Task: estimate the r2SCAN result for a Ga atom (bonded to 4 O; 2.51 Å from the defect) at interstitial H (charge -1; as a hydroxyl; nearest metals Ga at 2.5 Å, Ga at 2.5 Å, Ga at 2.7 Å, Ga at 2.9 Å and Ga at 3.1 Å) in non-crystalline Ga2O3 (remark: not checked against measurements; a learned potential made the glass; metals trap two of the electrons; without the cell's charged background, about 0.2 eV higher per unit of positive charge; with the core hole its sign may differ).
Answer: initial-state contribution to the Ga 1s binding energy shift from the average over Ga atoms in the defect-free film 0.56 eV and initial-state Ga 1s core-level binding energy shift relative to the same atom in the defect-free structure 0.38 eV

Q: What does r2SCAN give for a Ga atom (neighbours O at 1.86, 1.87 and 1.89 Å; nearest metal Zn at 2.90 Å; 1.8 Å from the defect) with the most spin in its sphere at an O vacancy holding one H (charge 0; as H on metal; the missing O was bonded to 1 Ga and 2 Zn; nearest metals Zn at 1.7 Å, Ga at 1.8 Å, Zn at 2.1 Å, Zn at 3.1 Å and Zn at 3.2 Å) in a-InGaZnO (In:Ga:Zn = 1:1:4) (remark: a learned potential made the glass; it may ionize in a larger cell; this form is never the stable one in HSE06)?
A: The s-orbital spin population in the atom's PAW sphere is 0.138 electrons, the p-orbital spin population in the atom's PAW sphere is 0.114 electrons and the d contribution to the atomic spin moment inside the PAW sphere is 0.002 electrons.

Task: estimate the optB88-vdW//rev-vdW-DF2 result for Al(EtCp)Cl2 adsorbed on Al-terminated NiAl(100) (remark: the same calculation in rev-vdW-DF2 missed its lab check on binding energies; an adsorbate's ring lies on the surface, and has nearly left its metal).
Answer: harmonic free energy of adsorption at 10 Pa and 200 °C -2.02 eV, harmonic free energy of adsorption at 10 Pa and 300 °C -1.72 eV and harmonic free energy of adsorption at 10 Pa and 400 °C -1.43 eV

Q: What does r2SCAN give for C on Si's site next to vanadium (V, which isn't a vacancy) on Si's site in 4H-SiC (P63mc) (4H polytype, charge 0, C1 symmetry, local vibrational mode: the 3rd highest of 6, mostly of atoms other than the defect's C, in a phonon gap)?
A: The modal kinetic energy fraction (one C at 1.63 Å from the defect C) is 0.21, the modal kinetic energy fraction (one C at 1.67 Å from the defect C) is 0.12, the modal kinetic energy fraction (one C at 1.69 Å from the defect C) is 0.10, the kinetic energy distribution (KED) fraction for one carbon atom in the vicinity of the defect is 0.09, the modal kinetic energy fraction (one C at 1.68 Å from the defect C) is 0.08 and the proportion of the vibrational mode's kinetic energy localised on the carbon of the defect is 0.07.

Q: What does HSE06-D3//r2SCAN+rVV10 give for Cl2 on clean AlN(10-10) (coverage 1.08 per nm², reacted: split into Cl (on Al) and Cl (on N), 1 Cl-Cl bond opened) (remark: not checked against measurements; other products may be lower)?
A: The reactive chemisorption energy, gas-phase reference (negative = exothermic) is -3.80 eV.

Task: estimate the r2SCAN result for an O atom (bonded to 3 In; 2.83 Å from the defect) at interstitial H (charge -1; as a hydroxyl; nearest metals In at 2.5 Å, In at 2.6 Å, In at 2.8 Å, In at 2.9 Å and In at 3.0 Å) in amorphous In2O3 (remark: not checked against measurements; a learned potential made the glass; it may ionize in a larger cell; metals trap two of the electrons, and in HSE06 such forms are almost never as stable as charge +1; includes a lasting rearrangement of the glass; without the cell's charged background, about 0.2 eV higher per unit of positive charge; with the core hole its sign may differ).
Answer: initial-state contribution to the O 1s binding energy shift from the average over O atoms in the defect-free film 0.19 eV and initial-state O 1s core-level binding energy shift relative to the same atom in the defect-free structure -0.02 eV

Task: estimate the harmonic transition-state theory on RPBE//rev-vdW-DF2 result for the reaction AlH3(N(CH3)3)* → AlH3* + N(CH3)3* on Al/Cu-terminated θ-CuAl2(101) (remark: a bond is so stretched that an adsorbate may be little more than its pieces; the barrier may be far too high, as the path may not begin at the reactant's lowest pose; it probably has a faster way to split).
Answer: 200 °C forward rate constant, log10(k/s⁻¹) 8.5, 300 °C forward rate constant, log10(k/s⁻¹) 9.4 and 400 °C forward rate constant, log10(k/s⁻¹) 10.0

Task: estimate the PBEsol on r2SCAN+rVV10 geometries result for a Pca2_1 HfO2 (010) slab in vacuum (6 cation layers) (polar axis c, 2×1 cell, bare, doped with 2 N for O and 1 O vacancy per 53 Å² cell, dopants in the outermost cation layer at the face with the higher vacuum level before doping) (remark: not checked against measurements).
Answer: solution energy with NH3 consumed and H2O released 2.403 eV per N and doping-induced change in the vacuum-level step (face with the higher undoped vacuum level minus face with the lower) -0.31 eV

Q: What does optB88-vdW//rev-vdW-DF2 give for the splitting of surface-bound SiCl4 into adsorbed SiCl3 and one chlorine adatom on the silicon-terminated (10-12) face of TaSi2 precovered with 17.7 tantalum atoms per square nanometer (1.53 nm² cell) (remark: the same calculation in rev-vdW-DF2 missed its lab check on clean surfaces' barriers; the surface itself rearranges; an adsorbed state may be short-lived; it may split as it lands; the layer has a lower arrangement that the search missed; the path may rise further; only an estimate, as no saddle converged; further bonds break past the saddle)?
A: The intrinsic activation energy of the surface step, from the adsorbed reactant is 0.04 eV.

Q: What does HSE06 give for the Mn(Zn) defect in zincite (zinc monoxide) (charge 0, spin 5/2, about C3v symmetry, nucleus: O with 3 Zn at 1.96 to 1.97 Å and 1 Mn at 2.04 Å, 2.04 Å from the atom with the most spin)?
A: The ¹⁷O isotropic hyperfine coupling constant is -6.63 MHz, the uniaxial hyperfine constant b of the oxygen-17 nucleus (A∥ = a + 2b) is -0.62 MHz, the ¹⁷O nuclear quadrupole coupling e²Qq/h is 1.45 MHz, the asymmetry of the EFG tensor is 0.00, the spin-up minus spin-down electron count in the atom's Voronoi cell is 0.075 electrons and the s-orbital spin population in the atom's PAW sphere is 0.004 electrons.

Task: estimate the rev-vdW-DF2 result for AlH3(N(CH3)3) on CoAl(110) (Al/Co termination) pre-covered by 3.3 CH2CHCH2 per nm² (0.91 nm² cell) (remark: this method missed its lab check on clean surfaces).
Answer: binding energy to the surface (negative if bound) -2.75 eV

Task: estimate the r2SCAN-D4//rev-vdW-DF2 result for solid-state BiBr3 (layered structure, space group C2/m, 2 formula units per primitive cell) (remark: the same calculation in rev-vdW-DF2 missed its lab check on differences between like compounds; melting and decomposition are ignored).
Answer: base-10 logarithm of the vapor pressure in Pa at 25 °C -6.7, base-10 logarithm of the vapor pressure in Pa at 250 °C 2.3, base-10 logarithm of the vapor pressure in Pa at 300 °C 3.3, base-10 logarithm of the vapor pressure in Pa at 350 °C 4.2 and temperature for a sublimation pressure of 1 Torr 514 K